crystal & space group & functional & electron effective mass [m_e] & observed \\
\hline
SrCa2O3 & Immm & HSE06 with spin-orbit coupling where it matters, over all directions & 0.54 & - \\
BaCdAsF & P4/nmm & r²SCAN+rVV10, without spin-orbit coupling, over all directions & 0.27 & - \\
Ba3Sn2S7 & P21/c & HSE06 with spin-orbit coupling where it matters, over all directions & 1.11 & - \\
zinc-blende GaP & F-43m & HSE06 with spin-orbit coupling where it matters, over all directions & 0.35 & electron mass 0.35 m_e (zincblende, X minimum) \\
ordered Cd0.5Zn0.5GeP2 & I-4 & HSE06 with spin-orbit coupling where it matters, over all directions & 0.26 & - \\
GaPO4 & C2221 & HSE06 with spin-orbit coupling where it matters, over all directions & 0.53 & - \\
InGa2N3 & Cm & HSE06 with spin-orbit coupling where it matters, over all directions & 0.17 & - \\
In2AlP3 & I-4m2 & HSE06 with spin-orbit coupling where it matters, over all directions & 0.18 & - \\